Computed values

crystal; space group; system; method; remark; a_iso(⁴⁵Sc) [MHz]; anisotropic hyperfine constant b of ⁴⁵Sc (A∥ = a + 2b) [MHz]
HfZrO4; No. 7; pair made of a carbon-on-oxygen substitution and a scandium-on-hafnium substitution, polar orthorhombic phase, Hf and Zr in alternate (001) planes, charge 0, spin 1/2, on the O site with 2 Hf and 1 Zr at a mean 2.11 Å, about C1 symmetry, nucleus: Sc with 6 O at 2.03 to 2.28 Å and 1 C at 2.26 Å, part of the defect, 2.26 Å from the atom with the most spin; DD-PBE0 on HSE06 geometries; "transition-metal guests' couplings missed their lab check; this charge is never the stable one"; -8.29; 2.99
w-AlN; -; pair made of a magnesium-on-aluminum substitution and a scandium-on-aluminum substitution, charge 0, spin 1/2, about Cs symmetry, nucleus: Sc with 4 N at 2.04 to 2.05 Å, part of the defect, 4.98 Å from the atom with the most spin; DD-PBE0 on HSE06 geometries; transition-metal guests' couplings missed their lab check; 12.1; 2.44